Calculated properties

formula, space group, case, theory, remark, result
tetragonal Ni₃Pt(100), I4/mmm, film thickness 9.0 Å, SOGGA, -, net magnetization 0.6 μB per atom
tetragonal CuInPd₂, P4/mmm, "iron-for-copper substitution (Fe_{Cu}), 1 in every 8 substituted", DFT (PBEsol), -, DOS near E_F (about ±0.4 eV) 0.349 states/eV per atom; spin polarization near the Fermi level -29.89 %; net magnetic moment of the simulation cell (spin only) 3.305 μ_B; largest atomic spin magnetic moment 3.118 μ_B
monoclinic AsBa₂Pt₈, Cm, "potassium-for-barium substitution (K_{Ba}), 1 in every 6 substituted", PET-MAD-S 1.6 (machine-learned potential), -, substitutional energy 2.3 eV
tetragonal Al₃Ga₂N₅(001), I4/mmm, film thickness 10.3 Å, DFT-LDA, -, surface energy 1.7 J/m^2
orthorhombic HgS₃Zn₂(010), Cmc2₁, film thickness 10.2 Å, HSE06 hybrid DFT, -, ionization energy 6.2 eV
rhombohedral Ga₂SSe, R3m, -, DFT-LDA, -, calculated largest eigenvalue gap in the neighborhood of the Fermi level 1.066 eV; calculated HOMO-LUMO gap 1.066 eV
hexagonal AuC₂SiTa₄, P6̄m2, "copper-for-gold substitution (Cu_{Au}), 1 in every 4 substituted", HISS, -, DOS near E_F (about ±0.4 eV) 0.317 states/eV per atom
monoclinic AlInTe₃(010), Cc, film thickness 6.4 Å, PBEsol+D3(BJ), -, electron affinity 4.2 eV
Sc4In3N7, Imm2, "As substituting for N (site 3 of 7), 1 in 14", HSE06 hybrid DFT, doubtful: it includes the strain energy of another functional's geometry, substitutional energy 3.5 eV
rhombohedral Mo₃Si₂W₃, R32, -, HSE06 hybrid DFT, -, "speed of sound (longitudinal, polycrystalline) 6.245 km s⁻¹; transverse sound velocity v_t of the polycrystalline aggregate 3.476 km s⁻¹; Debye characteristic temperature from elastic data 472.3 K"
trigonal C₂HfTi₃, P3̄m1, "manganese-for-hafnium substitution (Mn_{Hf}), x_Mn = 16.7%", HSE06 hybrid DFT, -, DOS near E_F (about ±0.4 eV) 0.482 states/eV per atom; spin polarization near the Fermi level -2.50 %; net magnetic moment of the simulation cell (spin only) 4.096 μ_B; largest atomic spin magnetic moment 3.814 μ_B
La2AgSn2, P4/mbm, -, DFT (PBEsol), without LO-TO splitting, ω_max(Γ) 170 cm^-1
hexagonal Cd₂Pr(112̄0), P6/mmm, film thickness 10.2 Å, DFT (PBEsol), -, surface energy 1.1 J/m^2
Ti3S5Te, P3m1, "neutral O interstitial, 36-atom cell, from the pure elements", rVV10, -, E_form -0.9 eV
ScInS3, Cc, "P substituting for S (next to 2 In and 1 Sc), 1 in 18", r2SCAN+D3(BJ), -, a 3.873 angstrom; b-axis lattice constant 19.01 angstrom; c-axis lattice parameter 6.314 angstrom; average distance from the dopant site to its 3 nearest neighbors 2.670 angstrom; relative change in volume per atom 0.032 %
MgSbZr, -, "thin film exposing the (001) face, ~7 Å thick, indexed on the ordered crystal's axes, outermost Mg replaced by Zn", DFT (PBEsol), -, DOS near E_F (about ±0.2 eV) 0.480 states/eV per atom
monoclinic InN₈Sc₆Y, C2/m, "silicon-for-nitrogen substitution (Si_{N}) (next to 4 Sc and 2 Y), 1 in every 16 substituted", optB86b-vdW, doubtful: it includes the strain energy of another functional's geometry, substitutional energy 7.2 eV
trigonal CdPb₂S₃, P3̄m1, "bromine-for-sulfur substitution (Br_{S}) (next to 3 Cd and 3 Pb), 1 in every 27 substituted", PET-OMat-S (machine-learned potential), -, substitutional energy -0.4 eV
orthorhombic Cd₂Se₃Zn(010), Imm2, film thickness 12.6 Å, r2SCAN+D3(BJ)-ATM, -, ionization energy 5.9 eV
rhombohedral NOZr₃(0001), R3̄, film thickness 10.4 Å, SOGGA, doubtful: it includes the strain energy of another functional's geometry, surface energy 1.9 J/m^2
hexagonal Al₃FeSi₂Zr₃(101̄0), P6̄2m, film thickness 22.8 Å, r2SCAN+rVV10, -, workfunction 3.7 eV
hexagonal In₂MnZr₆, P6̄2m, "neutral indium vacancy defect (v_{In}), pure-element reservoirs, 27-atom supercell", MS-B86bl, doubtful: it includes the strain energy of another functional's geometry, E_form 2.8 eV
BaSr, P63/mmc, "neutral Sr-on-Ba antisite, 36-atom cell, Ba-rich", HSE06 hybrid DFT, doubtful: it includes the strain energy of another functional's geometry, E_form 0.0 eV
tetragonal Au₃CuIn₂, P4mm, "lead-for-indium substitution (Pb_{In}) (next to 6 Au and 4 Cu), 1 in every 8 substituted", r2SCAN+SOC, doubtful: it includes the strain energy of another functional's geometry, substitutional energy 0.9 eV